First-principles data

According to DD-PBE0 on HSE06 geometries, Ba on Zr's site in monoclinic ZrO2 (P21/c) (charge -1, spin 1/2, about C1 symmetry, nucleus: O with 1 O at 2.05 Å and 4 Zr at 2.14 to 2.74 Å, with the most spin) (remark: this charge is never the stable one) has a Fermi contact hyperfine coupling a<sub>iso</sub> of ¹⁷O of -80.1 MHz, an anisotropic part b of the ¹⁷O hyperfine interaction (A∥ = a<sub>iso</sub> + 2b) of -83.5 MHz, a ¹⁷O NQCC of -7.40 MHz and a spin density integrated over the atom's Voronoi cell of 0.512 electrons.
According to HSE06 hybrid DFT, Hf-site vanadium in zircon-type HfSiO<sub>4</sub> (charge 0, spin 1/2, about D2d symmetry, nucleus: O with 1 Si at 1.63 Å, 1 V at 2.05 Å and 1 Hf at 2.27 Å, 2.05 Å from the atom with the most spin, mean of 4 alike) has a Fermi contact hyperfine coupling a<sub>iso</sub> of ¹⁷O of 8.41 MHz, an anisotropic part b of the ¹⁷O hyperfine interaction (A∥ = a<sub>iso</sub> + 2b) of -3.50 MHz, a spin density integrated over the atom's Voronoi cell of 0.010 electrons, a l = 0 projected spin population in the atom's PAW sphere of -0.001 electrons and a net p-electron spin within the atom's projector augmented-wave sphere of 0.001 electrons.
At the r2SCAN on HSE06 geometries level, the complex formed by Si-site Ge and O-site S in α-quartz SiO<sub>2</sub> (charge -1, spin 1/2, about C1 symmetry, nucleus: O with 2 Si at 1.60 to 1.62 Å, 4.24 Å from the atom with the most spin) (remark: a lower, rearranged state exists; in a test radical the isotropic part was over 25% off the all-electron value) shows a Fermi contact hyperfine coupling a<sub>iso</sub> of ¹⁷O of -7.92 MHz and an anisotropic part b of the ¹⁷O hyperfine interaction (A∥ = a<sub>iso</sub> + 2b) of -1.26 MHz.
According to HSE06 hybrid DFT, the complex formed by Hf-site Ga and Hf-site W in HfZrO<sub>4</sub> (#7) (polar orthorhombic phase, Hf and Zr in alternate (001) planes, charge -2, spin 3/2, about C1 symmetry, nucleus: O with 1 Zr at 2.11 Å, 1 Hf at 2.12 Å and 1 W at 2.12 Å, 2.12 Å from the atom with the most spin) has a Fermi contact hyperfine coupling a<sub>iso</sub> of ¹⁷O of 1.41 MHz, an anisotropic part b of the ¹⁷O hyperfine interaction (A∥ = a<sub>iso</sub> + 2b) of 1.57 MHz, a spin density integrated over the atom's Voronoi cell of 0.091 electrons, a l = 0 projected spin population in the atom's PAW sphere of -0.001 electrons and a net p-electron spin within the atom's projector augmented-wave sphere of 0.016 electrons.